DFT results

vdW-DF run on AlGeO3 (P-31m) finished: direction-averaged hole mass mh (harmonic mean) = 0.679 m_0
mTASK run on MgSO4 (I41/amd), (110) surface, 7.0 Å film finished: IP = 8.2 eV